formula  space group  theory  remark  computed band gap [eV]  expt.
bismuth(III) telluride  C2/m, No. 12  GW (G0W0@r²SCAN)  -  0.55  Bi2Te3 (tetradymite-type, R-3m): band gap = 0.13 eV (300 K)
SrCuTeO$_{5}$  C2/c, No. 15  HSE06 hybrid DFT  -  3.17  -
Na2HoYS4  P2/m  HSE06 hybrid DFT  4f levels left out  3.24  -
delta′-NbN  P63/mmc  HSE06 hybrid DFT  -  0.00  NbN (phase not stated): band gap = 0 eV (a metal, no gap)
rubidium terbium zirconium sulfide Rb$_{3}$Tb$_{3}$ZrS$_{8}$  R$\bar{3}$m, No. 166  HSE06 hybrid DFT  4f levels left out  2.72  -
Na8CmO6  P-1  HSE06 hybrid DFT  -  1.56  -
Sc2Zn  Cmcm  r2SCAN meta-GGA  -  0.00  -
barium gold silicide BaAu$_{2}$Si  Pm, No. 6  HSE06 hybrid DFT  -  0.00  -
rubidium palladium hydride Rb$_{3}$PdH$_{5}$  P4/mbm, No. 127  HSE06 hybrid DFT  -  3.80  -
Ti$_{4}$CoGa$_{3}$ intermetallic  Pmm2, No. 25  r2SCAN meta-GGA  -  0.00  -
Ra$_{2}$La$_{2}$Cu$_{2}$Ti$_{2}$O$_{11}$  P4/mmm, No. 123  HSE06 hybrid DFT  -  2.56  -
rhenium silicide Re$_{4}$Si$_{7}$  Cm, No. 8  HSE06 hybrid DFT  -  0.32  ReSi1.75 (alloy, triclinic, P1): band gap = 0.12 eV (298 K, indirect, optical measurements)
Sr2Au3Ga4Al  P-4m2  r2SCAN meta-GGA  -  0.00  -
NaC$_{6}$O$_{2}$Br$_{4}$  P2$_{1}$/c, No. 14  HSE06 hybrid DFT  -  1.33  -
titanium tin selenide TiSn$_{2}$Se$_{6}$  C2/m, No. 12  HSE06 hybrid DFT  -  0.57  -
LaCeSe$_{2}$S  Cmcm, No. 63  HSE06 hybrid DFT  -  1.39  -
CaAu$_{8}$Al$_{2}$ intermetallic  C2/m, No. 12  HSE06 hybrid DFT  -  0.00  -
Sb$_{2}$Se$_{2}$BrCl  P3m1, No. 156  HSE06 hybrid DFT  -  1.31  -
vanadium cobalt antimonide V$_{4}$Co$_{5}$Sb$_{5}$  I$\bar{4}$, No. 82  HSE06 hybrid DFT  -  1.34  -
C$_{14}$H$_{18}$I$_{2}$N$_{2}$P$_{2}$  P2$_{1}$, No. 4  HSE06 hybrid DFT  -  2.75  -
Sr$_{2}$MnS$_{2}$F$_{2}$  P$\bar{4}$m2, No. 115  HSE06 hybrid DFT  -  3.83  -
SrScGa$_{2}$Al$_{2}$ intermetallic  P$\bar{3}$m1, No. 164  r2SCAN meta-GGA  -  0.00  -
MoTeS  P6$_{3}$mc, No. 186  HSE06 hybrid DFT  -  0.94  -
manganese fluoride Mn$_{2}$F$_{7}$  C2/m, No. 12  HSE06 hybrid DFT  -  2.11  -
AlCrF6  Fm-3m  r²SCAN+U  -  3.66  -
ThCd$_{2}$ intermetallic  P6/mmm, No. 191  r2SCAN meta-GGA  -  0.00  -
Li$_{2}$BaAsP  I4mm, No. 107  HSE06 hybrid DFT  -  0.82  -
C$_{14}$H$_{11}$ClO$_{2}$  P$\bar{1}$, No. 2  HSE06 hybrid DFT  -  3.27  -
rubidium barium neptunium sulfide RbBaNpS$_{4}$  I4mm, No. 107  HSE06 hybrid DFT  -  1.52  -
AlSiP  P3m1, No. 156  HSE06 hybrid DFT  -  1.65  -
NiThF6  Fm-3m  HSE06 hybrid DFT  -  6.66  -
Cd(NO$_{3}$)(OH)  P2$_{1}$/c, No. 14  HSE06 hybrid DFT  -  5.12  -